Computed values

compound  space group  case  functional  result
W2MoReTe8 (tungsten molybdenum rhenium telluride)  Pm  -1.6% uniaxial strain along [100]  PBE+D3(BJ)  largest W–ligand distance in the first coordination shell 2.821 Å; average strain perpendicular to the loading direction 0.584 %
Nb2WMoSe8  Imm2  +1% biaxial strain in the (010) plane  PBE+D3(BJ)  largest W–ligand distance in the first coordination shell 2.553 Å; strain perpendicular to the (010) plane -0.387 %
NbW6  Fmmm  +1% uniaxial strain along [001]  PBE  largest W–ligand distance in the first coordination shell 3.262 Å; average strain perpendicular to the loading direction -0.289 %
WNb6  Fmmm  +1.2% uniaxial strain along [100]  PBEsol  largest W–ligand distance in the first coordination shell 2.788 Å; average strain perpendicular to the loading direction -0.387 %
WRe3O12 (tungsten rhenium oxide)  Pmm2  -0.8% uniaxial strain along [100]  rVV10  largest W–ligand distance in the first coordination shell 1.971 Å; average strain perpendicular to the loading direction 0.382 %
intermetallic MnWCoNi  Fmmm  -0.75% biaxial strain in the (001) plane  LDA  largest W–ligand distance in the first coordination shell 2.761 Å; strain perpendicular to the (001) plane 0.572 %
NbWMo2S8 (niobium tungsten molybdenum sulfide)  Cm  -1.2% uniaxial strain along [010]  PBE+D3(BJ)  largest W–ligand distance in the first coordination shell 2.403 Å; average strain perpendicular to the loading direction 0.239 %
intermetallic Nb2W3  Fmmm  -3% biaxial strain in the (001) plane  PBEsol  largest W–ligand distance in the first coordination shell 3.215 Å; strain perpendicular to the (001) plane 3.034 %
WMoSe4  Pmmn  -3% uniaxial strain along [001]  PBE+D3(BJ)  largest W–ligand distance in the first coordination shell 2.533 Å; average strain perpendicular to the loading direction 0.549 %
ZrTaWSi6 (zirconium tantalum tungsten silicide)  P2  +0.75% uniaxial strain along [010]  PBEsol  largest W–ligand distance in the first coordination shell 2.814 Å; average strain perpendicular to the loading direction -0.141 %
TiWO5 (titanium tungsten oxide)  Pmn21  -  PBEsol  largest W–ligand distance in the first coordination shell 2.096 Å
TaWMo2Se8 (tantalum tungsten molybdenum selenide)  Pmm2  -1.2% biaxial strain in the (010) plane  PBE+D3(BJ)  largest W–ligand distance in the first coordination shell 2.533 Å; strain perpendicular to the (010) plane 0.474 %